{"formula": "eta-N2Ti3", "xc": "OFR2", "N(E) within ~0.2 eV of E_F [states/eV per atom]": 0.443}
{"formula": "AlAs3In2", "sg": "P-3m1, no. 164", "xc": "LDA", "cell volume per atom [Å³/atom]": 20.8}
{"formula": "La2Zr2BiPb", "sg": "Imma", "xc": "PET-MAD-S 1.6 (machine-learned potential)", "polycrystalline transverse sound velocity [km s⁻¹]": 1.827, "elastic Debye temperature θ_D [K]": 196.6}
{"formula": "Co2NZn2", "sg": "P4/mmm, no. 123", "xc": "r²SCAN+rVV10", "cell volume per atom [Å³/atom]": 10.9}
{"formula": "AsGaIn5PSb4", "sg": "Cm, no. 8", "case": "+1% uniaxial strain parallel to [100]", "xc": "r²SCAN+rVV10", "cell volume per atom [Å³/atom]": 30.9}
{"formula": "HfS4Ti", "sg": "C2/c, no. 15", "xc": "rVV10", "cell volume per atom [Å³/atom]": 21.2}
{"formula": "barium lutetium tantalate", "sg": "Fm-3m, no. 225", "xc": "PBEsol", "E_f [eV/atom]": -3.27}
{"formula": "ZrMgSi", "sg": "P-6m2", "xc": "HISS", "C13 [GPa]": 67.21, "C33 [GPa]": 125.0, "C44 [GPa]": 71.91, "polycrystalline Poisson's ratio ν (Hill average)": 0.268, "polycrystalline longitudinal sound velocity [km s⁻¹]": 6.413, "polycrystalline transverse sound velocity [km s⁻¹]": 3.611}
{"formula": "Al4As3Sb", "sg": "R3m, no. 160", "xc": "GFN1-xTB (tight binding)", "lowest zone-centre optic mode frequency (negative when imaginary) [cm⁻¹]": -26.02}
{"formula": "Al3InP3Sb", "sg": "P3m1, no. 156", "xc": "LDA", "remark": "doubtful", "conduction-band effective mass [mₑ]": 0.34}
{"formula": "PtSr4", "sg": "P2/m, no. 10", "xc": "HSE06", "remark": "without LO-TO splitting", "highest phonon wavenumber at q = 0 (without LO–TO splitting) [cm⁻¹]": 131}
{"formula": "FrRbK2OI2", "sg": "I4mm", "xc": "r²SCAN", "conduction-band effective mass [mₑ]": 0.34}